Simulation summary

AuKCs2F6 (Fm-3m), in the unit cell of Cs2KCuF6 / DFT-HSE06 (remark: doubtful: a missing or small moment may come from starting with too little spin, or none) / average DOS within approximately ±0.2 eV of the Fermi level 0.998 states/eV per atom
Ni2Bi (Fd-3m) / DFT-PBEsol / average DOS within approximately ±0.2 eV of the Fermi level 0.828 states/eV per atom / electron spin polarization in an energy window around E_F 10.10 % / arithmetic mean of the Voigt and Reuss shear moduli 25.92 GPa / modulus of elasticity (Hill average) 73.10 GPa / elastic stiffness c11 156.8 GPa / elastic stiffness c12 124.7 GPa
FeMgF6 (R-3), (0001)-plane biaxial strain: +2.4% / r2SCAN+rVV10 / average DOS within approximately ±0.2 eV of the Fermi level 0.616 states/eV per atom / electron spin polarization in an energy window around E_F 100 % / maximum local spin moment 3.389 μB / total energy per atom referenced to zero strain 1.303 meV atom⁻¹ / mean biaxial stress (tension positive) 0.825 GPa
dhcp Pd, [11-20] axis strained uniaxially by -0.8% / rMS-RPBEl / average DOS within approximately ±0.2 eV of the Fermi level 2.050 states/eV per atom / Fermi velocity averaged over the Fermi surface 2.516 10⁵ m/s / total energy per atom referenced to zero strain 0.324 meV atom⁻¹ / uniaxial tensile stress (negative in compression) -1.070 GPa
Nb2O3 (C2/c) / DFT-PBEsol / average DOS within approximately ±0.2 eV of the Fermi level 0.284 states/eV per atom
AgRuTi4 (P4/mmm) / HSE03 / average DOS within approximately ±0.2 eV of the Fermi level 0.441 states/eV per atom
SnCdPb2Te4 (P4mm), (110)-plane biaxial strain: -1.6% / r2SCAN+SOC / average DOS within approximately ±0.2 eV of the Fermi level 0.090 states/eV per atom / total energy per atom referenced to zero strain 6.232 meV atom⁻¹ / mean biaxial stress (tension positive) -2.005 GPa
CuLiH (P4/mmm), in the unit cell of LiPdH / optB88-vdW / average DOS within approximately ±0.2 eV of the Fermi level 0.236 states/eV per atom / Fermi velocity averaged over the Fermi surface 8.364 10⁵ m/s / polarization-averaged intraband plasma energy 6.739 eV / intraband plasma energy for polarisation parallel to the basal plane 7.078 eV / intraband plasma frequency ω_p (E ∥ c) 6.003 eV / direction-averaged ρλ 9.568 10⁻¹⁶ Ω m²
GaAg2CaGe (I4mm), in the unit cell of SrAg2GaGe / DFT-r2SCAN / average DOS within approximately ±0.2 eV of the Fermi level 0.390 states/eV per atom
NiRhP (F-43m) / rSCAN / average DOS within approximately ±0.2 eV of the Fermi level 0.519 states/eV per atom / Fermi velocity averaged over the Fermi surface 4.574 10⁵ m/s
Cu2Si (R-3m) / HISS / average DOS within approximately ±0.2 eV of the Fermi level 0.173 states/eV per atom
BaSb (C2/m) / DFT-PBEsol / average DOS within approximately ±0.2 eV of the Fermi level 0.261 states/eV per atom / Fermi velocity averaged over the Fermi surface 2.775 10⁵ m/s / arithmetic mean of the Voigt and Reuss shear moduli 15.54 GPa / modulus of elasticity (Hill average) 40.02 GPa / Poisson's ratio from the Hill-averaged bulk and shear moduli 0.288 / longitudinal sound velocity v_l (polycrystalline) 3.041 km s⁻¹